| crystal | space group | system | method | remark | result |
|---|---|---|---|---|---|
| ceria (CeO$_{2}$) | - | As substitutional on Ce ($\mathrm{As_{Ce}}$) | r²SCAN | this charge state isn't settled | Bader charge of the As atom in charge state -1 1.83 e |
| Si2ON2 | Cmc21 | As on N's site | r²SCAN | - | Bader charge of the As atom in charge state +2 -0.42 e; Bader charge of the As atom in charge state +1 -1.38 e; Bader charge of the As atom in charge state 0 -1.77 e; Bader charge of the As atom in charge state -2 -1.46 e |
| diamond cubic Si | Fd-3m | interstitial As | r²SCAN | may be far off, from a poor partition | Bader charge of the As atom in charge state +1 -0.77 e; Bader charge of the As atom in charge state 0 -0.80 e; Bader charge of the As atom in charge state -1 -1.00 e |
| boron carbide (B$_{4}$C) | Cm | As substitutional on C ($\mathrm{As_{C}}$), Wyckoff 2a site, 6-fold coordinated by B, mean neighbour distance 1.74 Å | r²SCAN | - | Bader charge of the As atom in charge state +1 -0.74 e; Bader charge of the As atom in charge state -1 -0.49 e |
| 2H-WS2 | P63/mmc | interstitial As | r2SCAN+rVV10 | this charge state isn't settled | Bader charge of the As atom in charge state +1 0.70 e |
| alpha-silicon nitride | - | As interstitial defect ($\mathrm{As_{i}}$) | r²SCAN | - | Bader charge of the As atom in charge state +3 1.31 e; Bader charge of the As atom in charge state +2 0.93 e; Bader charge of the As atom in charge state +1 0.41 e; Bader charge of the As atom in charge state 0 -0.06 e; Bader charge of the As atom in charge state -1 -0.51 e; Bader charge of the As atom in charge state -2 -1.03 e |
| zinc-blende aluminum phosphide | F-43m | As interstitial defect ($\mathrm{As_{i}}$) | r²SCAN | the guest may have taken a host atom's site | Bader charge of the As atom in charge state +3 0.30 e |
| sphalerite zinc selenide | - | As interstitial defect ($\mathrm{As_{i}}$) | r²SCAN | the guest may have taken a host atom's site | Bader charge of the As atom in charge state +3 0.63 e |
| trigonal tellurium | - | As interstitial defect ($\mathrm{As_{i}}$) | r2SCAN+rVV10 | - | Bader charge of the As atom in charge state +3 0.17 e; Bader charge of the As atom in charge state +1 0.03 e; Bader charge of the As atom in charge state 0 -0.01 e; Bader charge of the As atom in charge state -1 -0.04 e |
| ferroelectric lithium niobate | - | As interstitial defect ($\mathrm{As_{i}}$) | r²SCAN | - | Bader charge of the As atom in charge state -1 -0.01 e |
| rhombohedral barium titanate | - | As substitutional on Ba ($\mathrm{As_{Ba}}$) | r²SCAN | - | Bader charge of the As atom in charge state +3 2.48 e; Bader charge of the As atom in charge state +1 1.79 e |
| diamond (carbon) | - | As interstitial defect ($\mathrm{As_{i}}$) | r²SCAN | this charge state isn't settled | Bader charge of the As atom in charge state +2 1.73 e |
| 2H-molybdenum ditelluride | - | As substitutional on Te ($\mathrm{As_{Te}}$) | r2SCAN+rVV10 | - | Bader charge of the As atom in charge state 0 -0.49 e; Bader charge of the As atom in charge state -1 -0.53 e |
| HZO (HfZrO$_{4}$) | P-1 | As interstitial defect ($\mathrm{As_{i}}$), ordered alloy | r²SCAN | - | Bader charge of the As atom in charge state +5 2.76 e; Bader charge of the As atom in charge state +3 1.85 e; Bader charge of the As atom in charge state +1 0.73 e; Bader charge of the As atom in charge state -1 -0.25 e; Bader charge of the As atom in charge state -3 -1.15 e |
| cubic boron phosphide | - | As substitutional on P ($\mathrm{As_{P}}$) | r²SCAN | - | Bader charge of the As atom in charge state 0 -0.26 e |
| wurtzite cadmium selenide | P6$_{3}$mc | As substitutional on Cd ($\mathrm{As_{Cd}}$) | r2SCAN+rVV10 | - | Bader charge of the As atom in charge state +2 0.67 e; Bader charge of the As atom in charge state +1 0.68 e |